First-principles data

DFT-PBEsol predicts that a S_Se center (site 1 of 2) in Sc8As3PSe4 (space group R-3m) (1 in every 8 substituted) has a substitution energy of -0.36 eV.
vdW-DF3-opt1 predicts that a Sn_Nb center (site 2 of 2) in titanium tungsten niobium carbide (Ti2WNb2C5) (space group R3m) (1 in every 8 substituted) (remark: doubtful: it includes the strain energy of another functional's geometry) has a substitution energy of 5.91 eV.
DFT-r2SCAN predicts that a Zn_Pd center (4-fold site) in intermetallic YPd3Al2 (space group P63/mmc) (1 in every 24 substituted) has a substitution energy of 1.40 eV.
rVV10 predicts that a Ti_Ge center in hexagonal GST-147 (space group P-3m1) (1 in every 4 substituted) (remark: doubtful) has a substitution energy of -0.29 eV.